scalar-relativistic PBE0 run on an isolated pair of neutral Na and Si atoms, lowest electronic state found, classical scattering by the repulsive part of the potential, by centre-of-mass energy (remark: not checked against measurements) finished: elastic momentum-transfer cross section Q_m at 100 eV = 2.35 Å², elastic momentum-transfer cross section Q_m at 300 eV = 1.33 Å², elastic momentum-transfer cross section Q_m at 1000 eV = 0.560 Å², elastic momentum-transfer cross section Q_m at 3000 eV = 0.222 Å²
scalar-relativistic CCSD(T) run on neutral Al atom interacting with a neutral Ge atom in vacuum, energies in the center-of-mass system, classical scattering by the repulsive branch of the lowest state identified (remark: not checked against measurements) finished: elastic momentum-transfer cross section Q_m at 100 eV = 3.10 Å², elastic momentum-transfer cross section Q_m at 300 eV = 1.80 Å², elastic momentum-transfer cross section Q_m at 1000 eV = 0.905 Å², elastic momentum-transfer cross section Q_m at 3000 eV = 0.416 Å²